{"compound": "gaseous Mg(SH)2", "system": "name: bis(sulfanyl)magnesium", "method": "ωB97M-V//ωB97X-D3(BJ)", "remark": "not checked against measurements", "vertical ionization energy [eV]": 9.69, "adiabatic ionization energy [eV]": 9.32, "vertical electron affinity [eV]": 0.26, "adiabatic electron affinity [eV]": 0.80, "anion vertical detachment energy [eV]": 1.48}
{"compound": "Mo(C₆H₆)₂(ads) → Mo(C₆H₆)(ads) + C₆H₆(ads) on Mo₃Si(110) with Si termination", "method": "optB88-vdW//rev-vdW-DF2", "remark": "this method puts whole depositions too far uphill", "reaction energy (each species adsorbed separately) [eV]": -2.18}
{"compound": "low quartz (SiO₂)", "system": "H in an interstitial position paired with F in an interstitial position (Hᵢ–Fᵢ), net spin 1 μB at charge +1 and 0 μB at charge 0, in a metastable form at charge 0", "method": "HSE", "remark": "such values missed their lab check", "effective phonon energy (charge +1, along the +1/0 configuration coordinate) [meV]": 46, "relaxation energy (charge 0, from the geometry of charge +1) [eV]": 2.01, "Huang Rhys factor (charge 0, from the geometry of charge +1)": 35, "effective phonon energy (charge 0, along the +1/0 configuration coordinate) [meV]": 52, "emission width at 0 K (electron capture at charge +1) [eV]": 0.86}
{"compound": "dimerized 2×1 (100) surface of Si₀.₅Ge₀.₅ with one hydrogen atom chemisorbed on each dimer atom", "system": "band of the bend of SiH bonded to Ge and two Si (mixed with the bend of SiH bonded to two Ge and Si; 2 modes per cell), 1.2 nm² cell", "method": "GGA-PBEsol", "remark": "not checked against measurements; one random arrangement of the alloy; rough, from few k-points", "infrared intensity (per cell, summed over both in-plane directions) [km/mol]": 290}
{"compound": "the reaction Ta(HBr)(NH)* → Ta(NH)* + HBr* on N-terminated ε-TaN(10-11)", "method": "optB88-vdW//rev-vdW-DF2", "remark": "this method puts whole depositions too far uphill", "reaction energy (each species adsorbed separately) [eV]": -0.24}
{"compound": "gas-phase ion-pair formation e⁻ + Mg(NEtMe)(OH) → Mg(NEtMe)⁺ (rearranged) + OH⁻ + e⁻", "method": "ωB97M-V//ωB97X-D3(BJ)", "remark": "not checked against measurements", "thermochemical threshold energy at 0 K [eV]": 9.57}
{"compound": "the Σ17 (223)[1-10] symmetric tilt grain boundary in fcc Rh", "method": "r²SCAN", "remark": "this method missed its lab check", "grain boundary energy [J/m²]": 1.18, "excess volume per area [Å]": 0.19}
{"compound": "W (110), bare", "system": "reaction Mo(CO)6 → Mo(CO)5* + CO* at a full inhibitor layer of acetic acid (bound by AcOH → C2H3O2* + ½ H2; 7.4 per nm²), 1.48 nm² cell, gas at 10 Pa", "method": "transition-state theory on rev-vdW-DF2//r²SCAN+rVV10", "remark": "not checked against measurements; a structure isn't fully relaxed; from a constrained structure, not a true saddle; the final products' energy is unknown; the inhibitors move aside, over an unknown barrier; with estimated vibrations", "log10 of the net rate per site in s⁻¹, ignoring competing reactions (150 °C)": -74.1, "log10 of the net rate per site in s⁻¹, ignoring competing reactions (250 °C)": -60.4, "log10 of the net rate per site in s⁻¹, ignoring competing reactions (350 °C)": -51.1}
{"compound": "H-transfer step from adsorbed CH₃C(C)CHC(CH₃)CH₂O to the Ru(0001) surface, CH₃C(C)CHC(CH₃)CH₂O* → CH₃C(C)CHC(CH₃)CHO* + H*", "method": "r²SCAN+rVV10//rev-vdW-DF2", "remark": "not checked against measurements", "reaction energy (each species adsorbed separately) [eV]": -0.42}
{"compound": "GaN(0001) with OH on three of every four top Ga atoms and H₂O on the fourth, with adsorbed SiCl₄", "system": "coverage 0.95 per nm², reacted: split into SiOCl3 (with O from the surface, unbound) and Cl (on Ga), 1 Si-Cl bond opened", "method": "HSE06-D3//r²SCAN+rVV10", "remark": "not checked against measurements; the slab has an unscreened polarization field; the surface is metastable, as it has a lower form; other products may be lower", "reactive adsorption energy from the gas (negative if exothermic) [eV]": -1.82}
{"compound": "the gas-phase dissociative electron attachment e⁻ + AlMe2(GeH3) → AlMe(GeH3) + CH3⁻", "method": "CCSD(T)//ωB97X-D3(BJ)", "remark": "not checked against measurements", "thermochemical threshold energy at 0 K [eV]": 3.41}
{"compound": "GaMe3 adsorbed on amorphous HfO2 with 6.7 OH per nm²", "system": "coverage 0.84 per nm², intact", "method": "RPA+rSE@PBEsol//r²SCAN+rVV10", "remark": "not checked against measurements; one small patch, and a learned potential made the glass", "adsorption energy (negative if bound) [eV]": -1.09}
{"compound": "Rh_Ta substitutional defect in amorphous Ta₅₀Si₂₀N₃₀", "system": "mean over sites", "method": "RPBE on r²SCAN geometries", "remark": "not checked against measurements; a learned potential made the glass", "substitution energy (against bulk Rh and bulk Ta) [eV]": 0.52}
{"compound": "the gas-phase dissociation ZnCl2(PH3)⁻ (in loosely held pieces) → ZnCl(PH3)⁻ (as loosely held pieces) + Cl", "method": "ωB97M-V//ωB97X-D3(BJ)", "remark": "not checked against measurements", "dissociation energy at 0 K [eV]": 3.35}
{"compound": "c-Si", "system": "substitutional In atom paired with a substitutional Au atom (InSi–AuSi), net spin 2 μB at charge 0 and 1 μB at charge -1", "method": "HISS", "remark": "the spin is unsure; such values missed their lab check", "emission width at 0 K (electron capture at charge 0) [eV]": 0.11, "emission width at 0 K (hole capture at charge -1) [eV]": 0.11}
{"compound": "a single Ru adatom at a close-packed step of fcc Co(100)", "method": "RPBE", "remark": "the adatom is metastable, as it's lower once it enters or rearranges the surface", "energy at the step's foot relative to the terrace [eV]": -0.317}